Compound; Symmetry; Method; Remark; Mean electron effective mass [m_e]
PbMgCd2Zn2Se6; Cm; HISS; -; 0.34
Li2ReBr2Cl4; P-1; r²SCAN+rVV10; "not the ground state; doubtful"; 2.06
Au2GeSSe2; Cmc21; r2SCAN; -; 0.59
ordered Pb2CdSe0.5S1.5Te; Cm; PBEsol; -; 0.22
ordered CuGa0.5Al0.5S1.5Se0.5; P1; PBEsol; -; 0.15
PbSi7C8; F-43m; PBEsol; -; 0.52
Al2CN2O2; P63/mmc; r2SCAN; -; 1.56
SnSiO4; P2221; PBEsol; -; 0.66